Simulation summary

With HISS, we obtain for In_Hf defect near the interface between amorphous HfO2 and the amorphous InGa3Zn2O8 beneath it (5-coordinated site (all O) in amorphous HfO2, 1.5 Å away from interface 1) (remark: one site in one model; shallow levels aren't counted) a stable charge state at the a-InGa3Zn2O8 VBM of 0.00 e and a thermodynamically stable charge state for EF at the a-InGa3Zn2O8 CBM of -1 e.